Calculated properties

DFT-r2SCAN predicts that Ca$_3$LaGa$_2$ [Pmc2$_1$, no. 26] has a R(450 nm) of 49 %, a R(550 nm) of 55 %, a R(633 nm) of 59 % and a R(650 nm) of 58 %. DFT-r2SCAN predicts that Sc$_4$Ru$_5$Sn [P4/mmm, no. 123] has a R(450 nm) of 42 %, a R(550 nm) of 42 %, a R(633 nm) of 34 % and a R(650 nm) of 33 %. DFT-r2SCAN gives Sc2IrPd [P4/mmm] a R(450 nm) of 33 %, a R(550 nm) of 48 %, a R(633 nm) of 51 % and a R(650 nm) of 52 %. DFT-r2SCAN gives ZrIn$_5$ [P4/mmm, no. 123] a R(450 nm) of 78 %, a R(550 nm) of 75 %, a R(633 nm) of 72 % and a R(650 nm) of 73 %. r²SCAN+rVV10 predicts that Zr$_2$TiTe$_6$ [C2/m, no. 12] has a R(450 nm) of 31 %, a R(550 nm) of 30 %, a R(633 nm) of 40 % and a R(650 nm) of 42 %. DFT-r2SCAN gives Ca$_3$AgAl$_8$ [R3m, no. 160] a R(450 nm) of 64 %, a R(550 nm) of 61 %, a R(633 nm) of 65 % and a R(650 nm) of 66 %. r²SCAN+rVV10 predicts that Sr$_2$Pd$_4$AgBi$_3$ [P-4m2, no. 115] has a R(450 nm) of 41 %, a R(550 nm) of 48 %, a R(633 nm) of 53 % and a R(650 nm) of 52 %. DFT-r2SCAN gives ZrSiSb [P4/nmm] a R(450 nm) of 51 %, a R(550 nm) of 50 %, a R(633 nm) of 44 % and a R(650 nm) of 44 %. DFT-r2SCAN gives La$_2$Cu$_5$Si$_3$ [Ibam, no. 72] a R(450 nm) of 42 %, a R(550 nm) of 41 %, a R(633 nm) of 48 % and a R(650 nm) of 51 %. DFT-r2SCAN predicts that Cu$_4$SnSb [F-43m, no. 216] has a R(450 nm) of 68 %, a R(550 nm) of 72 %, a R(633 nm) of 71 % and a R(650 nm) of 70 %. DFT-r2SCAN gives Ba$_2$Pt$_6$SnSb [C2/m, no. 12] a R(450 nm) of 53 %, a R(550 nm) of 54 %, a R(633 nm) of 54 % and a R(650 nm) of 54 %. DFT-r2SCAN predicts that CaPdAl$_4$ [Cmcm, no. 63] has a R(450 nm) of 62 %, a R(550 nm) of 62 %, a R(633 nm) of 63 % and a R(650 nm) of 62 %. DFT-r2SCAN predicts that MgAg$_4$Au$_5$ [P4/mmm, no. 123] has a R(450 nm) of 60 %, a R(550 nm) of 81 %, a R(633 nm) of 86 % and a R(650 nm) of 86 %. DFT-r2SCAN predicts that NiSi$_3$ [P2$_1$/m, no. 11] has a R(450 nm) of 62 %, a R(550 nm) of 56 %, a R(633 nm) of 54 % and a R(650 nm) of 54 %. DFT-r2SCAN gives ScPt2Ge [P63/mmc] a R(450 nm) of 38 %, a R(550 nm) of 39 %, a R(633 nm) of 47 % and a R(650 nm) of 50 %. DFT-r2SCAN gives MgZr$_6$Bi$_2$ [P-62m, no. 189] a R(450 nm) of 44 %, a R(550 nm) of 49 %, a R(633 nm) of 54 % and a R(650 nm) of 54 %. DFT-r2SCAN predicts that LaPd8P2 [C2/m] has a R(450 nm) of 54 %, a R(550 nm) of 54 %, a R(633 nm) of 59 % and a R(650 nm) of 60 %. r²SCAN+rVV10 predicts that NaGaPo$_2$ [I4/mcm, no. 140] has a R(450 nm) of 39 %, a R(550 nm) of 41 %, a R(633 nm) of 43 % and a R(650 nm) of 43 %. DFT-r2SCAN gives Ti6PtGa [Pm-3] a R(450 nm) of 51 %, a R(550 nm) of 60 %, a R(633 nm) of 70 % and a R(650 nm) of 72 %. DFT-r2SCAN predicts that CaYCuSi$_3$ [Fmmm, no. 69] has a R(450 nm) of 40 %, a R(550 nm) of 50 %, a R(633 nm) of 45 % and a R(650 nm) of 45 %. DFT-r2SCAN gives Y$_2$AgGa$_2$ [P4/mbm, no. 127] a R(450 nm) of 41 %, a R(550 nm) of 44 %, a R(633 nm) of 55 % and a R(650 nm) of 56 %. DFT-r2SCAN predicts that Sr$_3$Cu$_9$Ga$_2$ [Immm, no. 71] has a R(450 nm) of 52 %, a R(550 nm) of 58 %, a R(633 nm) of 65 % and a R(650 nm) of 66 %. DFT-r2SCAN predicts that CaLa$_4$Sn$_{15}$ [P4/mmm, no. 123] has a R(450 nm) of 68 %, a R(550 nm) of 73 %, a R(633 nm) of 74 % and a R(650 nm) of 75 %. DFT-r2SCAN gives AgGaSn [Cm, no. 8] a R(450 nm) of 79 %, a R(550 nm) of 79 %, a R(633 nm) of 80 % and a R(650 nm) of 80 %. r²SCAN+rVV10 gives YIn$_2$GeTe$_4$ [P2/m, no. 10] a R(450 nm) of 52 %, a R(550 nm) of 48 %, a R(633 nm) of 52 % and a R(650 nm) of 51 %. DFT-r2SCAN predicts that HfGaSn [Cmcm, no. 63] has a R(450 nm) of 54 %, a R(550 nm) of 57 %, a R(633 nm) of 57 % and a R(650 nm) of 56 %. DFT-r2SCAN gives NiRhP [P4/nmm, no. 129] a R(450 nm) of 45 %, a R(550 nm) of 53 %, a R(633 nm) of 50 % and a R(650 nm) of 50 %. DFT-r2SCAN predicts that Cu$_3$GaGe [Pmmn, no. 59] has a R(450 nm) of 68 %, a R(550 nm) of 74 %, a R(633 nm) of 74 % and a R(650 nm) of 74 %. DFT-r2SCAN gives Ca$_5$Ga$_2$ [Ibam, no. 72] a R(450 nm) of 58 %, a R(550 nm) of 58 %, a R(633 nm) of 58 % and a R(650 nm) of 58 %. DFT-r2SCAN predicts that ZrIn2 [Pnma] has a R(450 nm) of 51 %, a R(550 nm) of 50 %, a R(633 nm) of 51 % and a R(650 nm) of 51 %. DFT-r2SCAN predicts that YPt$_4$In$_4$ [P6$_3$/mmc, no. 194] has a R(450 nm) of 43 %, a R(550 nm) of 51 %, a R(633 nm) of 60 % and a R(650 nm) of 61 %. DFT-r2SCAN predicts that Ga$_2$Al$_2$Sn [P4/mbm, no. 127] has a R(450 nm) of 92 %, a R(550 nm) of 92 %, a R(633 nm) of 93 % and a R(650 nm) of 93 %.